| compound | space group | theory | volume per atom [Å³/atom] |
|---|---|---|---|
| LaPd₅Ge₂ | #12 | PBEsol | 17.2 |
| Ir2InO6 | P-31m | r2SCAN | 11.7 |
| BaPdO₃ | #12 | MACE-MPA-0+D3(BJ) (machine-learned potential) | 15.1 |
| Ba₄Bi₇Sb | #10 | r2SCAN | 36.2 |
| Cs₃Rb₂I₅ | #12 | PET-MAD-S 1.6 (machine-learned potential) | 55.2 |
| ScRhTe | #216 | AM05 | 20.1 |
| CdSnO₂ | #11 | r2SCAN | 16.3 |
| Ce₂Ni₂Sn | #71 | PET-OMat-S (machine-learned potential) | 20.6 |